| formula | case | functional | remark | lowest-formation-energy charge state with the Fermi level at the valence band edge of amorphous In₃GaZn₂O₈ [e] | equilibrium defect charge in the n-type limit, EF = EC of amorphous In₃GaZn₂O₈ [e] |
|---|---|---|---|---|---|
| interstitial O near the interface of amorphous HfO2 on amorphous In3GaZn2O8 | 5.1 Å into the amorphous HfO2 from interface 1, bonded to 3 Hf + 1 O at charge +2, bonded to 3 Hf at charge -2 | HSE06 | one site in one model; shallow levels aren't counted; includes a wider rearrangement of the stack; the defect moves or rebonds away from this site | 0.00 | -2 |
| extra O atom at an interstitial site near the amorphous Al₂O₃/amorphous In₃GaZn₂O₈ interface | 3.4 Å into amorphous In₃GaZn₂O₈ from interface 2, bonded to 1 In + 1 O + 1 Zn at charge 0 and to 1 In + 2 Zn at charge -2 | HISS | one site in one model; shallow levels aren't counted; the defect moves or rebonds away from this site; its depth differs with its charge | 0.00 | -2 |